Calculated properties

binary-encounter-Bethe (BEB) theory on G0W0 levels//ωB97X-D3(BJ) gives gaseous Ga(GeH3)Cl2 (name: dichloro(germyl)gallium) (remark: this method missed its lab check) a peak value of the total electron ionisation cross-section Q_ion of 14.3 Å².
ωB97M-V//ωB97X-D3(BJ) predicts that the O-transfer channel of the gas-phase Ir(CH2CHCH2)(CO)3 + N2O reaction leading to IrO(CH2CHCH2)(CO)3 + N2 has an Eckart tunnelling factor κ at 100 °C for the highest TS of 1.5, an Eckart tunnelling factor κ at 200 °C for the highest TS of 1.3, an Eckart tunnelling factor κ at 300 °C for the highest TS of 1.2 and an Eckart tunnelling factor κ at 400 °C for the highest TS of 1.1.
optB88-vdW//rev-vdW-DF2 predicts that the reaction HCOOH* + F* → HCOO* + HF* on Ru(0001) precovered with 11.8 F per nm² (1.02 nm² cell) (remark: not checked against measurements; an adsorbed state may be short-lived) has a surface reaction energy ΔE, each adsorbate in its own cell of -0.08 eV.
DD-PBE0 on HSE06 geometries gives La on Hf's site next to Zr on Hf's site in monoclinic HfO2 (P21/c) (charge +1, spin 1, about C1 symmetry, nucleus: O with 1 Zr at 2.05 Å, 1 Hf at 2.22 Å, 1 O at 2.29 Å and 1 La at 2.34 Å, with the most spin) a ¹⁷O Fermi contact term of -30.1 MHz, a ¹⁷O anisotropic HFCC A_aniso (A∥ = A_iso + 2A_aniso) of -39.1 MHz, an e²qQ/h for ¹⁷O of -8.67 MHz and a net unpaired spin inside the atomic Voronoi polyhedron of 0.498 electrons.
HSE06 on r2SCAN geometries gives an O atom (bonded to 2 Ga and 1 Zn; 3.34 Å from the defect) at an O vacancy (charge +2; the missing O was bonded to 3 Ga and 1 Zn; nearest metals Ga at 2.4 Å, Ga at 2.4 Å, Ga at 2.5 Å, Zn at 2.7 Å and Zn at 3.0 Å) in amorphous gallium-zinc oxide (2:1 Ga:Zn) (remark: such values missed their lab check; a learned potential made the glass; includes a lasting rearrangement of the glass) a C_Q(¹⁷O) of 5.38 MHz.
HSE06 hybrid DFT predicts that H interstitial near the interface of a-SiO2 and the (010) face of β-phase Ga2O3 (5.3 Å into the β-Ga2O3 from interface 2, bonded to 1 O at charge +1, bonded to 1 O at charge -1) (remark: one site in one model) has a total spin magnetic moment (q = +1) of 0.00 μB, a d_min of the H atom (bond to O, q = +1) of 0.967 Å and a partial charge of the hydrogen atom from intrinsic atomic orbitals, charge state +1 of 0.39 e.
HSE06+D3(BJ) gives V_O near the a-HfO2/1L-WSe2 interface (6.3 Å into the amorphous HfO2 from interface 1, at a site bonded to 3 Hf, Fermi level at the VBM of monolayer WSe2, against O2 molecules) (remark: one site in one model; a nearby site is lower; a lower state of another sort isn't counted; includes a wider rearrangement of the stack; not converged with the cell's size; a lower structure may be missing; not checked against measurements) a formation energy of the +2 charge state of 2.28 eV.
harmonic transition-state theory on r2SCAN+rVV10//rev-vdW-DF2 predicts that the reaction MoBr4* → MoBr3* + Br* on Si-terminated Mo3Si(110) precovered with 5.9 I per nm² (1.35 nm² cell) (remark: the same calculation in rev-vdW-DF2 missed its lab check on clean surfaces' barriers; any barrier to entering the layer is left out; may be too fast, as any rise to the separated fragments isn't counted) has a log10 γ (reaction probability per gas-phase collision with the surface, no blocking by the layer, 300 °C) of -7.7.
HSE06-D3(BJ)//r2SCAN+rVV10 predicts that the reaction CH3* + H* → CH4(g) (recombinative desorption) at the two atoms of the upper terrace's last dimer (Si-CH3 and Si-H) on 2×1-reconstructed Si(001) with rebonded SB steps, otherwise H-terminated (4.73 nm² cell) (remark: not checked against measurements; a bare dimer is flat rather than buckled in some state) has a ΔE_rxn (separated products) of 1.85 eV, a ΔEr to the adsorbed product state, prior to desorption of 1.67 eV and a desorption energy E_des (gaseous product) of 0.17 eV.
rev-vdW-DF2 predicts that the band of the bend of OH bonded to two Zn (the lower in wavenumber of 2 such; one mode per cell) at the reacting site after the step O-H* + O-ZnEt* → (O)2Zn* + C2H6 (earlier: ZnEt2 binds at O-H and loses Et as C2H6) on amorphous InGaZnO4 with 6.9 OH/nm² (1.2 nm² cell) (remark: not checked against measurements; one small patch, and a learned potential made the glass; the product may have lower forms; less sure, as it couples to atoms that were held) has an IR band intensity per simulation cell (electric field along the surface normal) of 2.5 km/mol.
transition-state theory on RPBE with PBEsol's prefactor predicts that a stepped Rh(100) surface with a single Hf adatom at a close-packed step (remark: the same calculation in r2SCAN+rVV10 missed its lab check on barriers) has an intralayer hop rate per path on the terrace, 25 °C of 0.00019 s⁻¹, an intralayer hop rate per path on the terrace, 100 °C of 0.31 s⁻¹, an intralayer hop rate per path on the terrace, 250 °C of 1400 s⁻¹ and an intralayer hop rate per path on the terrace, 400 °C of 150000 s⁻¹.
r2SCAN+rVV10 on rev-vdW-DF2 geometries gives an ordered monolayer of the phosphonic acid C2H7O3P (R-PO(OH)2 → RPO3H* + ½ H2, R = ethyl) on pristine Ni(111) (3.21 molecules per nm², 1 per cell) (remark: this kind of calculation missed its lab check; such changes were mostly too negative) a work-function modification Δϕ due to the coating of -1.34 eV.
r2SCAN+rVV10 gives Ar in an interstitial position in orthorhombic Sb2Se3 (Pnma) (remark: this charge state isn't settled) a closest argon–selenium distance, charge state -2 of 3.06 Å.
HSE06 hybrid DFT gives the O–Zr complex (O_i–Zr_Ga) in monoclinic Ga2O3 (in its lowest form at each charge) (remark: not checked against measurements) a formation energy relative to the unstrained crystal at -1.5% hydrostatic volume strain, charge +1, Fermi energy at the valence band edge of 262 meV, a formation energy relative to the unstrained crystal at +1.5% hydrostatic volume strain, charge +1, Fermi energy at the valence band edge of -253 meV, a ΔE_form (-2% biaxial strain, (001) plane, q = +1, EF at VBM) of 458 meV, a ΔE_form (+2% biaxial strain, (001) plane, q = +1, EF at VBM) of -322 meV, a ΔEf (q = +1, EF = E_VBM) at -1% strain under uniaxial stress along [100] of 28 meV and a ΔEf (q = +1, EF = E_VBM) at +1% strain under uniaxial stress along [100] of -23 meV.
r2SCAN-D4/SMD//B3LYP-D4 with 12 explicit outer waters predicts that aqueous complex formation ([Ge(H2O)4]^2+ + C2H4NO2^- = [Ge(C2H5NO2)(OH)(H2O)]^+ + 2 H2O) (ligand, in any protonation state: glycinate) (remark: the same calculation in ωB97M-V/SMD missed its lab check; the method's mean absolute error on like measurements is 2.9 log units) has a log10 of the association constant at 25 °C of 12.5.
harmonic transition-state theory on rev-vdW-DF2 predicts that W(C6H6)* + O* → W* + cyclo[CH(O)CHCHCHCHCH]* on W(110) (remark: this method missed its lab check on barriers; an adsorbate's ring lies on the surface, and has nearly left its metal; the barrier may be far too high, as the path may not begin at the reactant's lowest pose; only an estimate, as no saddle converged) has a log10(kf/s⁻¹) at 200 °C, per site at unit coverages of -13.6, a log10(kf/s⁻¹) at 300 °C, per site at unit coverages of -9.0 and a log10(kf/s⁻¹) at 400 °C, per site at unit coverages of -5.7.